Ag2HgGeTe4 (I-42m), (100) surface, 15.8 Å film by HSE06 -> calculated smallest direct gap 1.099 eV
CaSbO4 (P-1, #2) by HSE06 -> calculated smallest direct gap 4.543 eV
(010) ordered InP0.5As0.5 surface (Cm, #8), 8.5 Å thick film by HSE06 -> calculated smallest direct gap 1.692 eV
CdSn4Te5 (I4/mmm), (110) surface, 9.4 Å film by HSE06 -> calculated smallest direct gap 0.560 eV